Computed values

harmonic transition-state theory on optB88-vdW//rev-vdW-DF2 predicts that SiCl2CH3(ads) → SiClCH3(ads) + Cl(ads) on CoSi2(110) with mixed Co/Si termination (remark: the same calculation in rev-vdW-DF2 missed its lab check on barriers) has a log10 of the forward rate constant in s⁻¹ at 200 °C of 9.9, a log10 of the forward rate constant in s⁻¹ at 300 °C of 10.3, a log10 of the forward rate constant in s⁻¹ at 400 °C of 10.6 and a log10(k_rev/s⁻¹) at 300 °C, per site at unit coverages of 10.5.
r2SCAN+rVV10 predicts that the reaction O-H* + O-SiH(NMe2)2* → (O)2SiH(NMe2)* + HNMe2 (later ligand exchange; following O-H* + SiH(NMe2)3 → O-SiH(NMe2)2* + HNMe2; the grafted Si is bonded to one O of the surface) on hydroxylated monoclinic HfO2(001), with 7.6 bridging OH per nm² (1.06 nm² cell) (remark: this method missed its lab check on barriers; a higher saddle may lie on the way; a lower path may exist; the by-product is still bonded) has an Ea,rev (from adsorbed products) of 0.62 eV.
r2SCAN-D4/SMD//B3LYP-D4 predicts that the aqueous cleavage of the Si-O bond of Si(OH)3-OPO(OH)2 (a cluster model of phosphosilicate glass) by OH⁻ with N(CH3)4⁺ (3 additional explicit water molecules, 1 M preassociated etchant, associative pathway) (remark: this method missed its lab check; the change with temperature is unreliable) has a base-10 logarithm of the per-bond Eyring rate in s⁻¹ at 80 °C and a pre-associated etchant concentration of 1 mol L⁻¹ of 5.0.
RPBE//rev-vdW-DF2 predicts that the reaction C2H2* → CHC* + H* on Al/Ir-terminated IrAl(110) precovered with 15.6 Al per nm² (1.02 nm² cell) has a forward activation barrier from the adsorbed reactant of 1.79 eV, a reverse reaction barrier with respect to separately adsorbed products of 0.80 eV, a TS energy vs. gas-phase reactant of 0.40 eV and a change in transition-state energy from the clean surface, with both energies relative to the gas of 0.78 eV.
DFT-r2SCAN predicts that Ba/Nb co-substituted HfO2 (monoclinic, P21/c) with cation fractions of 6.25% and 12.5%, respectively (fully relaxed Hf26Nb4Ba2O64 supercell, one special quasi-random structure) (remark: not checked against measurements) has a ⟨ε∞⟩ of 4.74.
ωB97X-D3(BJ) predicts that gaseous Cr(CO)4(NCMe) (name: (acetonitrile)tetracarbonylchromium) has an E_ZPE of 2.223 eV.
HSE06 on r2SCAN geometries gives an O atom (bonded to 4 Zn; 3.08 Å from the defect) at an O vacancy holding two H (charge 0; as two H on metals; the missing O was bonded to 4 Zn; nearest metals Zn at 1.6 Å, Zn at 2.1 Å, Zn at 2.1 Å, Zn at 2.7 Å and Zn at 3.5 Å) in amorphous oxide of Ga and Zn in the atomic ratio 1:5 (remark: such values missed their lab check; a learned potential made the glass; includes a lasting rearrangement of the glass; the sign means little, as η is near 1) a ¹⁷O NMR quadrupolar coupling parameter C_Q of 1.78 MHz.
rev-vdW-DF2//r2SCAN+rVV10 gives the ligand transfer F* + TiCl4 → Cl* + TiFCl3, which hands Cl to a top Al atom (originally bonded to 3 O and 3 F; already with 2 Cl in place of as many F) on fluorinated α-Al2O3 (0001) surface with an F coverage of 15.3 nm⁻² (surface area of 1.37 nm² per cell) (remark: r2SCAN+rVV10 missed its lab check on barriers; a higher saddle may lie on the way; a lower path may exist; a surface atom is also pulled from its site; the product has a lower form; the saddle may be that of another motion) an overall energy barrier, desorption included (largest energy rise from any state to any later state) of 2.04 eV.
DFT-PBEsol predicts that the band of the O-C stretch of CH bonded to two C and O (mixed with the C-C stretch of CH3 bonded to C; one mode per cell) at the reacting site after the step AlMe2(OiPr) → AlMe(OiPr)* + Me* on bare Mo(110) (1.1 nm² cell) (remark: such values missed their lab check in r2SCAN+rVV10; the product may have lower forms) has a wave number (harmonic) of 809 cm^-1.
r2SCAN+rVV10 on r2SCAN geometries gives (100) cleavage of orthorhombic PdSi (Pnma) (MnP prototype, lattice parameters b < a < c, cut across a 0.83 Å interplanar gap, each side ending in Si) (remark: not checked against measurements) a sum of the unrelaxed surface energies of the two cleavage faces (γ1 + γ2) of 4.13 J m-2 and a critical stress σc for rigid cleavage, estimated at the r²SCAN peak-stress opening of 26.8 GPa.
ωB97M-V//ωB97X-D3(BJ) predicts that the gas-phase dissociative ionization of the Co(CO)2(NO)–tetrahydrofuran complex to Co(CO)2(NO)⁺, free neutral THF and 2 electrons (thf: tetrahydrofuran) (remark: not checked against measurements; spin-contaminated) has a 0 K thermochemical limit for the reaction of 8.02 eV.
r2SCAN+rVV10 gives the reaction OH* + H* → H2O(g) (recombinative desorption) at an adatom and the nearest rest atom (N-H and Ga-OH) on otherwise H-terminated GaN(0001)-(2×2) with N adatoms (A = 1.05 nm² per surface cell) (remark: not checked against measurements; other bonds change too) an E_rxn to fully separated products of 3.61 eV, an energy change of reaction up to the adsorbed products of 0.00 eV and a desorption energy of the gaseous product of 3.61 eV.